DFT results

## hexagonal TiVB$_{4}$ (space group P6/mmm, No. 191)
phonons alone in r2SCAN, at 300 K results
electron MFP at 300 K (r²SCAN, incl. SOC correction if any): 12.3 nm
phonon contribution to the electrical resistivity at 300 K at the r2SCAN level, with any spin-orbit coupling (SOC) correction included: 7.96 μΩ cm

## cubic La$_{3}$AlBr$_{3}$ (space group Pm-3m, No. 221)
phonons alone in r2SCAN, at 300 K results
electron MFP at 300 K (r²SCAN, incl. SOC correction if any): 15.7 nm
phonon contribution to the electrical resistivity at 300 K at the r2SCAN level, with any spin-orbit coupling (SOC) correction included: 31.46 μΩ cm